Computed values

m-HfO2 (001) slab in vacuum (P21/c, 4 cation layers), with 2 H2O taken up on each face per 26 Å² cell
functional: LDA on r2SCAN+rVV10 geometries
remark: the same calculation in r2SCAN+rVV10 missed its lab check
γ_surf (mean of both faces, relative to the crystal and free H2O at 0 K): -0.40 J m-2
energy of adsorption on the initially bare film, per H2O (negative when energetically favoured): -1.949 eV

free-standing (001) slab of tetragonal (P42/nmc) ZrO2 with 4 cation layers, indexed on a 3.6 × 3.6 × 5.2 Å cell, bare
functional: r2SCAN on r2SCAN+rVV10 geometries
remark: not checked against measurements
γ_surf (mean of both faces): 1.37 J m-2
excess energy over the monoclinic bulk crystal (space group P21/c): 632.3 meV per cation
ΔE_bulk of the parent phase relative to the m-phase (P21/c): 79.8 meV per cation
abs. face-to-face vacuum-level offset: 0.00 eV